First-principles data

At the TASK level, MgTiF6 (space group P-31c) shows a calculated bandgap energy of 6.0 eV.
According to HSE06, Zr2Ti2BiSb (space group I4mm) has a bulk elastic modulus of 120 GPa.
According to PET-MAD-S 1.6 (machine-learned potential), Ba7As3N2 (space group I4/mmm) has a lowest zone-center optical phonon frequency (negative if imaginary) of -129.3 cm-1.
At the PBEsol level, Cr2FeGaN (space group P4/mmm) (+2.4% biaxial strain in the (001) plane) shows a net magnetic moment μ of 0.3 Bohr magnetons per atom.
According to MACE-MPA-0 (machine-learned potential), Zr4C2PSe (space group P-6m2) (on the lattice of Ti4C2PSe) has a polycrystalline shear modulus in the Voigt-Reuss-Hill approximation of 145.9 GPa, a Young's modulus (Voigt–Reuss–Hill average) of 391.2 GPa, an elastic stiffness constant C11 of 544.3 GPa, an elastic stiffness constant C12 of 320.7 GPa, an elastic stiffness constant C13 of 351.6 GPa and an elastic stiffness constant C33 of 534.9 GPa.
At the HSE06 level, MnAl2 (space group P4/mmm) (spins parallel) shows a calculated bandgap energy of 0.0 eV.
According to r2SCAN+D3(BJ), HfTiSnS6 (space group R-3) (R-3 order with 100% unlike pairs) has a volume per atom of 22 Å^3/atom.
At the SG4 level, LaYFe2CSi2 (space group Cm) shows a D(E) averaged from about 0.2 eV below to about 0.2 eV above E_F of 0.459 states/eV per atom.